Calculated properties

In2CdGeP4 [Pmn2_1, No. 31]; DFT-HSE06; formation energy: -0.24 eV/atom
MgHfS2 [P63/mmc]; DFT-r2SCAN; formation energy: -1.57 eV/atom
Cu3Te4 [P-42m, No. 111]; r2SCAN+rVV10; formation energy: 0.02 eV/atom
ZnMgLi2P2 [I-42d, No. 122]; r2SCAN+rVV10; formation energy: -0.75 eV/atom
V7S8 [P-1, No. 2]; DFT-r2SCAN; formation energy: -1.26 eV/atom
Sr2CaHgMo4O16 [P-4]; r2SCAN+rVV10; formation energy: -2.50 eV/atom
Co2FeSi6 [P-3m1, No. 164]; DFT-r2SCAN; formation energy: -0.29 eV/atom
Nb2Hf3Sb3 [C2/m, No. 12]; DFT-r2SCAN; formation energy: -0.41 eV/atom
SnZn11Te8Se4 [P1, No. 1]; r2SCAN+rVV10; formation energy: -0.55 eV/atom
CuZn2AlS4 [I-42m]; DFT-r2SCAN; formation energy: -0.98 eV/atom
Ba24AgN8F23 [Cm]; r2SCANh; formation energy: -2.77 eV/atom
Ru15Ti9Ge8 [F-43m, No. 216]; DFT-r2SCAN; formation energy: -0.72 eV/atom
CoThGeN [P4/nmm, No. 129]; DFT-r2SCAN; formation energy: -1.03 eV/atom
MnSi2 [I4/mmm]; DFT-PBEsol; formation energy: -0.41 eV/atom
PbPt8 [I4/mmm, No. 139]; DFT-r2SCAN; formation energy: -0.01 eV/atom
palladium(II) selenide (PdSe) [P4_2/mbc, No. 135]; DFT-r2SCAN; formation energy: -0.39 eV/atom